First-principles data

Within DFT (PBE), the (0 0 1) facet of GeSi2 (space group #15) (film thickness: 12.9 Å, termination: H) is found to have a slab thickness between the outermost non-H nuclei of 10.46 Å and a minimum interatomic distance excluding H atoms of 2.352 Å.

Within DFT-LDA, a sheet of AlCl3 (space group C2/m) (3 layers) is found to have a CBM depth below vacuum of 2.36 eV.

ScAl2N3 (space group #164) was studied in DFT (PBE), where its a-axis lattice constant equals 3.505 Å, its length of lattice vector c equals 12.68 Å, its crystallographic density Dx equals 3.469 g/cc, its nearest-neighbor distance averaged over all atoms equals 2.004 Å and its min. internuclear distance equals 1.986 Å.

HfOS (space group P213) was studied in CHGNet 0.3.0 (machine-learned potential), where its V/N equals 15.4 Å³ per atom.

Te substituting for P in Na3AlP2 (space group Ibam) (6.25% Te) was studied in r2SCAN meta-GGA, where its a-axis lattice constant equals 6.831 Å, its cell parameter along the b axis equals 13.26 Å, its length of lattice vector c equals 6.038 Å, its ⟨d⟩ from the doped site to its 2 NNs equals 2.844 Å and its relative change in mean atomic volume equals 2.910 %.

An oxygen substitutional on carbon (OC) in LiC6 (space group #65) (1/24 substitution) was studied in DFT (PBE), where its ΔE_sub equals 1.95 eV.

Within DFT (PBEsol), an antimony substitutional on titanium (SbTi) in TiSi2O6 (space group #21) (1/4 substitution) is found to have a net spin magnetic moment per cell of 1 Bohr magnetons and a highest spin magnetic moment among all atomic sites of 0.501 Bohr magnetons.

A substitutional zinc atom (ZnAl) in Al (1/27 substitution) was studied in WC, where its electronic density of states near the Fermi level (within about 0.4 eV) equals 0.371 states/eV per atom.